Calculated properties

compound	space group	case	functional	result
Br2FHSr2	P-4m2, No. 115	-	HSE06+BSE	binding energy of the first direct exciton 0.590 eV; energy of the lowest optically active exciton 4.645 eV; BSE refractive index at 589 nm 1.986
Mg2N4TaZr	Imma, No. 74	ordering with Imma symmetry, 62% of pairs unlike	MGGAC	theoretical band-gap energy 0.00 eV
ordered Sc0.25In0.25Al0.5N	P3m1, No. 156	-1% strain applied along the [0001] axis	PBEsol	volume 12.6 Å3/atom
LiHfRhGe	F-43m	-	HSE06	formation enthalpy -0.90 eV/atom
Ba2P3Pd2Pt2	I-4m2, No. 119	-	r2SCAN	volume 20.3 Å3/atom
Ti5Zn2	C2/m, No. 12	-	PBEsol	formation enthalpy -0.10 eV/atom
FePd4Ni4	C2/m	-1% biaxial strain in the (100) plane	PBEsol	volume 12.4 Å3/atom
PZn4	Pm-3m, No. 221	-	PET-OMAD-S (machine-learned potential)	elastic stiffness constant C11 129.7 GPa; elastic stiffness constant C12 22.07 GPa; elastic stiffness constant C44 -9.28 GPa